elementary step H$_2$* → 2 H* on TiN(100) with mixed N/Ti termination / harmonic transition-state theory on rev-vdW-DF2 (remark: this method missed its lab check on barriers) / decadic logarithm of the forward rate coefficient in s⁻¹ at 200 °C 2.6 / decadic logarithm of the forward rate coefficient in s⁻¹ at 300 °C 4.2 / decadic logarithm of the forward rate coefficient in s⁻¹ at 400 °C 5.2 / log10 of the reverse reaction rate per site in s⁻¹ at unit coverages and 300 °C 9.9 / log₁₀ of the surface reaction probability per collision from the gas phase at 300 °C -9.1
one Mo atom on free-standing graphene with a six-atom hole (one ring) whose 6 rim atoms each carry one H / RPBE on r2SCAN+rVV10 geometries (remark: the same calculation in r2SCAN+rVV10 missed its lab check) / penetration transition-state energy vs. free atom 2.01 eV / saddle-point energy for permeation through the sheet, relative to an adatom on the pristine sheet 1.84 eV